r²SCAN predicts that Ca$_{2}$MgPd$_{2}$ (Immm, orthorhombic) has a formation enthalpy of -0.66 eV per atom. r2SCAN+rVV10 gives K2NaIn3Cl6 (C2/m) a formation enthalpy of -1.57 eV per atom. r2SCAN+U predicts that Rb3SrNi2F9 (P-3m1) has a formation enthalpy of -2.98 eV per atom. r2SCAN+rVV10 gives hydrazine borane (BN$_{2}$H$_{7}$) a formation enthalpy of -0.18 eV per atom. r2SCAN+rVV10 predicts that HfHTeBr (R3m, rhombohedral) has a formation enthalpy of -1.04 eV per atom. r²SCAN gives Ti$_{5}$PdIn$_{4}$ (P4/mmm, tetragonal) a formation enthalpy of -0.31 eV per atom. r2SCAN+U+rVV10 predicts that K3MnCl5 (I4/mcm) has a formation enthalpy of -2.02 eV per atom. r²SCAN predicts that SrFeGaP (P4/nmm) has a formation enthalpy of -0.60 eV per atom. r²SCAN gives Zr$_{5}$Mn$_{4}$Cu (P4/mmm, tetragonal) a formation enthalpy of -0.04 eV per atom. r²SCAN gives LaAg2Si2 (P4/nmm) a formation enthalpy of -0.35 eV per atom. r2SCAN+rVV10 predicts that KSbBr$_{6}$ (P4$_{2}$/m, tetragonal) has a formation enthalpy of -0.86 eV per atom. r2SCAN+rVV10 predicts that DyLa₂K₃Te₆ (C2/m) has a formation enthalpy of -1.71 eV per atom.